First-principles data

zirconium disilicide (021) [Cmcm]/zinc sulfide (110) [F-43m] stack | r2SCAN+rVV10 | shortest film–substrate distance 2.20 angstrom | dipole potential step across the interface 0.659 eV